[DFT-r2SCAN] ScGa [I41/amd]: imaginary part of the interband dielectric function at 0.5 eV = 44, imaginary part of the interband dielectric function at 0.75 eV = 24, imaginary part of the interband dielectric function at 1 eV = 24, imaginary part of the interband dielectric function at 1.25 eV = 31, imaginary part of the interband dielectric function at 1.5 eV = 25, imaginary part of the interband dielectric function at 2 eV = 14
[DFT-r2SCAN] LaMnRu [#74]: imaginary part of the interband dielectric function at 0.5 eV = 75, imaginary part of the interband dielectric function at 0.75 eV = 51, imaginary part of the interband dielectric function at 1 eV = 41, imaginary part of the interband dielectric function at 1.25 eV = 33, imaginary part of the interband dielectric function at 1.5 eV = 32, imaginary part of the interband dielectric function at 2 eV = 24